DFT results

When the reaction [C6H4S]H* + RuO4 → [C6H4S]ORuO2(OH)* at a full inhibitor layer of benzenethiol (bound by PhSH + NH2* → C6H5S* + NH3; 3.4 per nm²), less one molecule per cell, on amorphous Si3N4 with 4.3 NH2 and 4.3 NH per nm² (1.16 nm² cell, gas at 10 Pa) is calculated with transition-state theory on optB88-vdW//r²SCAN+rVV10 (remark: not checked against measurements; from a constrained structure, not a true saddle; its edge-sharing tetrahedra may be unusually reactive; one patch of a glass that a learned potential made; the slab has a lower form; the true top may be higher; with estimated vibrations), the log₁₀ of the net reaction rate per surface site (s⁻¹) at 150 °C, side reactions ignored is -3.6, the log₁₀ of the net reaction rate per surface site (s⁻¹) at 250 °C, side reactions ignored is -2.9 and the log₁₀ of the net reaction rate per surface site (s⁻¹) at 350 °C, side reactions ignored is -3.1. When the reaction O-H* + MoCl5 → O-MoCl4* + HCl at a full inhibitor layer of tris(dimethylamino)(methyl)silane (bound by SiMe(NMe2)3 + H* → SiC5H15N2* + C2H7N; 1.4 per nm²), less one molecule per cell, on amorphous SiO₂ with 4.1 OH per 100 Å² of surface (10 Pa gas pressure, 1.45 nm² cell) is calculated with transition-state theory on r²SCAN+rVV10 (remark: not checked against measurements; one patch of a glass that a learned potential made; the slab has a lower form; with estimated vibrations), the log₁₀ of the net reaction rate per surface site (s⁻¹) at 250 °C, side reactions ignored is 3.3, the log₁₀ of the net reaction rate per surface site (s⁻¹) at 400 °C, side reactions ignored is 2.3 and the log₁₀ of the net reaction rate per surface site (s⁻¹) at 550 °C, side reactions ignored is 1.7.